Q: What does SCAN+rVV10 give for Cs$_{2}$AcLaSeS$_{3}$ (#6)?
A: The computed E$_{g}$^dir is 2.732 eV.

Q: What does HSE06 give for MgCd$_{2}$Hg$_{2}$O$_{5}$ (#1)?
A: The computed E$_{g}$ is 0.80 eV.

Task: estimate the r2SCAN result for Mg$_{3}$ZnO$_{4}$ (#47) (at 16 GPa).
Answer: d$_{max}$ from Mg to its first coordination shell 2.057 Å and volume change -7.434 %

Q: What does r2SCAN+D3(BJ) give for Mg$_{4}$Cl$_{3}$FAt$_{4}$ (#121)?
A: The formation energy is -1.61 eV per atom.

Task: estimate the PET-MAD-S 1.6 (machine-learned potential) result for InGa4P2Sb3 (R3m).
Answer: elastic tensor component C$_{44}$ 29.51 GPa, Voigt-Reuss-Hill Poisson ratio ν$_{VRH}$ 0.257, hardness (Vickers, empirical estimate) 4.928 GPa, v$_{L}$ (polycrystal) 4.403 km/s, aggregate shear-wave velocity V$_{S}$ 2.517 km/s and θ$_{D}$ from elastic constants 279.4 K

Task: estimate the HSE06 result for WRuCoNi (Pmmm) (+2% biaxial strain in the (001) plane).
Answer: volume 12.9 A^3/atom

Task: estimate the PBEsol result for HfTi$_{2}$In (#123).
Answer: elastic tensor component C$_{33}$ 158.0 GPa, elastic tensor component C$_{44}$ 80.77 GPa, direction-averaged ω$_{p}$ 3.325 eV, ω$_{p}$ (basal plane) 3.225 eV, c-axis unscreened plasma energy 3.518 eV and orientationally averaged ρλ figure of merit 13.72 10⁻¹⁶ Ω m²

Q: What does GAM give for Cr$_{3}$N (#182)?
A: The volume is 10.2 A^3/atom.

Task: estimate the PBEsol result for GaAl$_{4}$N$_{5}$ (#71) (+1.5% uniaxial strain along [010]).
Answer: computed E$_{g}$ 2.92 eV

Q: What does PBEsol give for Li2O (Fm-3m) (-1.5% biaxial strain in the (110) plane)?
A: The computed E$_{g}$^dir is 5.478 eV.

Q: What does r2SCAN give for SrMgAgSn2 (I-4m2) (-1.5% uniaxial strain along [001]) (remark: without LO-TO splitting)?
A: The highest-frequency Γ mode without LO–TO splitting is 241 1/cm.

Task: estimate the HSE06 result for TaMoCo$_{2}$ (#65).
Answer: computed E$_{g}$ 0.00 eV